Calculated properties

Crystal, Symmetry, Case, measured, Theory, Remark, γ_surf [J m-2]
Y5Bi4S, "I4/m, #87", "(110) surface, 13.6 Å thick", -, HSE06, doubtful: it includes the strain energy of another functional's geometry, 0.80
BaPt2Al2, "P4/nmm, #129", "(100) surface, 6.6 Å thick", -, HSE06, doubtful: it includes the strain energy of another functional's geometry, 0.81
SrGaP, "Pnma, #62", "(010) surface, 9.1 Å thick", -, HISS+SOC, doubtful: it includes the strain energy of another functional's geometry, 0.89
Cd2HgSeTe2, "Cmc2_1, #36", "(010) surface, 11.7 Å thick", -, HSE06, -, 0.17
MgBi2O6, P42/mnm, "(001) surface, 4.9 Å film", -, LAK, doubtful: it includes the strain energy of another functional's geometry, 1.71
ordered Hf0.5Zr0.5N, "Pmmn, #59", "(001) surface, 16.3 Å thick", -, MACE-MPA-0 (machine-learned potential), -, 1.98
Ba2La4As3N2, I4/mmm, "(101) surface, 9.5 Å film", -, r2SCAN, -, 0.69
KZnSb, P63/mmc, "(11-20) surface, 9.0 Å film", -, GAM, doubtful: it includes the strain energy of another functional's geometry, 0.31
TaPt, "P4/mmm, #123", "(110) surface, 13.8 Å thick", -, HSE06, doubtful: it includes the strain energy of another functional's geometry, 2.86
ordered Mg0.5Cd0.5S0.25Te0.75, "Cm, #8", "(010) surface, 8.9 Å thick", -, HSE06, -, 0.29
Ba6CaMg, I4/mmm, "(100) surface, 6.4 Å film", -, MACE-MPA-0 (machine-learned potential), -, 0.26
ScCuGa2, "Cmcm, #63", "(010) surface, 9.6 Å thick", -, optPBE-vdW, doubtful: it includes the strain energy of another functional's geometry, 1.18
Sr2Pd2Ga, "Fdd2, #43", "(100) surface, 10.1 Å thick", -, HSE06, doubtful: it includes the strain energy of another functional's geometry, 0.85
Sc5GeTe4, "I4/m, #87", "(100) surface, 18.2 Å thick", -, BEEF-vdW, doubtful: it includes the strain energy of another functional's geometry, 0.75
β-B2O3, -, "(010) surface, 9.2 Å thick", B2O3 (phase not stated): mean surface energy 0.096 J/m² (solid), r2SCAN, doubtful: it includes the strain energy of another functional's geometry, 0.64
Ni2MnGa, "I4/mmm, #139", "(100) surface, 3.7 Å thick", -, PBEsol, -, 2.03